Calculated properties

Calculations on free holes in AgTlI2 (space group I4/mcm, tetragonal) with r2SCAN+SOC yield a Seebeck coefficient at 900 K (doping 1e+18 per cm³) of 760 μV/K, a Seebeck coefficient at 900 K (doping 1e+19 per cm³) of 563 μV/K, a Seebeck coefficient at 900 K (doping 1e+20 per cm³) of 366 μV/K and a Seebeck coefficient at 900 K (doping 1e+21 per cm³) of 178 μV/K.
With r2SCAN+SOC, we obtain for electron carriers in Pb2BO3Br (space group P321, trigonal) a Seebeck coefficient at 900 K (doping 1e+18 per cm³) of -741 μV/K, a Seebeck coefficient at 900 K (doping 1e+19 per cm³) of -542 μV/K, a Seebeck coefficient at 900 K (doping 1e+20 per cm³) of -345 μV/K and a Seebeck coefficient at 900 K (doping 1e+21 per cm³) of -155 μV/K.